Simulation summary

At the DFT-LDA level, Ti₃SnO₈ (space group C2/m) shows an average electron effective mass of 0.72 m_0.
At the TPSS level, SiO2 (space group P6222) (+2% uniaxial strain along [0001]) shows an average electron effective mass of 0.54 m_0. Measurements on SiO2 (amorphous) find an electron mass of 0.5 m_e (film, tunnelling effective mass, thermally grown thin oxide, Fowler-Nordheim tunnelling).
At the DFT (PBE) level, InScO₃ (space group R32) (at the lattice parameters of InGaO₃) shows an average electron effective mass of 0.36 m_0.
At the WC level, ScAlN₂ (space group R3m) ((10-10)-plane biaxial strain: +1.5%) shows an average electron effective mass of 1.81 m_0.